Calculated properties

[r2SCAN+rVV10] VCuAsO6 [Cc] (remark: doubtful: it includes the strain energy of another functional's geometry): formation energy = -1.62 eV/atom
[PET-MAD-S 1.6 (machine-learned potential)] Zn2Pb2Se2TeS [P3m1]: formation energy = -0.56 eV/atom
[DFT (PBE)] Pb3MgS2Se2 [Cm] (remark: doubtful: it includes the strain energy of another functional's geometry): formation energy = -0.71 eV/atom
[DFT (PBE)] AlB2N3 [Cmc21] (remark: doubtful: it includes the strain energy of another functional's geometry): formation energy = -1.24 eV/atom
[PET-OMat-S (machine-learned potential)] HgZn3S2Se2 [Cm]: formation energy = -0.58 eV/atom
[SevenNet-l3i5 (machine-learned potential)] Pd6AlBBi [P-6]: formation energy = -0.41 eV/atom
[PBE+D3(BJ)] ordered W0.25Mo0.75S2 [Imm2]: formation energy = -0.99 eV/atom
[DFT (PBEsol)] PdRuSc [Imma] (remark: doubtful: it includes the strain energy of another functional's geometry): formation energy = -0.45 eV/atom